Calculated properties

DFT (LDA) gives a 2D sheet of GeP (germanium phosphide) (R-3m) (thickness 1 layer) a CBM depth below vacuum of 4.49 eV. BEEF-vdW gives the AgAu2(001) surface (I4/mmm) (18.4-Å-thick slab) an electronic density of states near the Fermi level (within about 0.2 eV) of 0.286 states/eV per atom. PET-MAD-S 1.6 (machine-learned potential) predicts that Ca6Mg5Al (Immm) (remark: without LO-TO splitting) has a highest Γ-point phonon frequency of 213 cm-1. r2SCAN+D3(BJ)-ATM predicts that a neutral Al monovacancy (VAl) in AlCa2GeP (P2_1/m) (supercell of 30 atoms) (remark: doubtful: the moment doesn't fit the electron count, so bands are partly filled on this k-mesh) has a total spin moment m_s of the cell of 0.557 μB and a largest atomic spin magnetic moment of 0.181 μB. hybrid DFT (HSE06) gives InGaP2 (R-3m) a computed largest gap near E_F of 0.605 eV and a computed gap between the highest occupied and lowest unoccupied levels of 0.605 eV. In the lab, Ga0.5In0.5P (alloy, F-43m) shows a band gap of 1.85 eV (direct). DFT (r2SCAN) predicts that NiPtSc2Zn4 (Amm2) has an electronic density of states near the Fermi level (within about 0.4 eV) of 0.497 states/eV per atom. r2SCANh predicts that substitutional Rh on the Mo site (RhMo) in 2H-molybdenum diselenide (P6_3/mmc) (1 of 8 replaced) (remark: doubtful) has a computed gap between the highest occupied and lowest unoccupied levels of 0.000 eV. DFT (r2SCAN) predicts that a neutral Ti-on-Y antisite (TiY) in Mg6TiY (P4/mmm) (relative to the pure elements, supercell of 32 atoms) has a defect formation enthalpy ΔH_f of 0.90 eV. DFT (r2SCAN) gives the (110) surface of MgIr2In (Fm-3m) (6.7 Å film) an E_surf of 1.82 J/m^2. hybrid DFT (HSE06) predicts that the AlIn2Te4(101) surface (I-42m) (5.7-Å-thick slab) (remark: doubtful: it includes the strain energy of another functional's geometry) has an E_surf of 0.19 J/m^2. DFT (r2SCAN) predicts that the (100) face of PtSi (platinum silicide) (I4/mcm) (8.2-Å-thick slab) has an electronic density of states near the Fermi level (within about 0.2 eV) of 0.366 states/eV per atom. HSE12s gives CoCuP2Sr2 (P-6m2) (remark: doubtful: the run may have ended in a false, metastable or unconverged electronic or spin state) a computed electronic band gap of 0.00 eV. DFT (LDA) gives GeSeTe (P2_1/m) (remark: doubtful: it includes the strain energy of another functional's geometry) a formation energy per atom of -0.09 eV atom⁻¹. SG4 predicts that Au3Pt4Zn (Fmm2) has an electronic density of states near the Fermi level (within about 0.4 eV) of 0.763 states/eV per atom and a ΔE_mix vs. Pmmn PtZn and Pmmn PtAu of -18.77 meV per atom. r2SCAN+rVV10 predicts that substitutional Ge on the Li site (GeLi) in rhombohedral LN (R3c) (1 of 8 replaced) has a substitution energy of 5.09 eV. AM05 gives Cu3GeMg2 (P6_3/mmc) an electronic density of states near the Fermi level (within about 0.4 eV) of 0.215 states/eV per atom. hybrid DFT (HSE06) predicts that a neutral Te monovacancy (VTe) in C2SbSc4Te (P-6m2) (relative to the pure elements, supercell of 32 atoms) (remark: doubtful: it includes the strain energy of another functional's geometry) has a defect formation enthalpy ΔH_f of 2.26 eV. WC gives the BGa3N3P(11-20) surface (P3m1) (7.9-Å-thick slab) a VBM depth below vacuum of 5.04 eV. DFT (r2SCAN) gives substitutional Pb on the In site (PbIn) (11-fold site) in In5PtZr (P4/mmm) (1 of 20 replaced) a unit-cell parameter a of 4.668 Å, a c-axis lattice parameter of 7.234 Å, a doped-site bond distance d_avg, averaged over the 11 nearest neighbours of 3.184 Å and a lattice volume change on a per-atom basis of 1.432 %. DFT (r2SCAN) gives Zr2O (P42/mnm) a unit-cell parameter a of 5.404 Å, a c-axis lattice parameter of 3.293 Å, a mass density of 6.852 g/cc, a nearest-neighbor distance averaged over all atoms of 2.210 Å and a shortest interatomic contact of 2.210 Å. HISS predicts that Pd6Al5 (C2/m) has an electronic density of states near the Fermi level (within about 0.4 eV) of 0.283 states/eV per atom. DFT (r2SCAN) gives a neutral Pd-on-Nb antisite (PdNb) (site 1 of 2) in Nb3PdTi4 (Pmmm) (supercell of 32 atoms) an average outward movement of the atoms coordinating the defect site of -0.046 Å and a maximum host-atom displacement Δr_max of 0.074 Å. DFT (LDA) gives the CaF6Tc(110) surface (Fm-3m) (8.8-Å-thick slab) an E_surf of 0.61 J/m^2. DD-RSH-CAM predicts that AlAuS2 (Ibam) has a computed electronic band gap of 2.80 eV.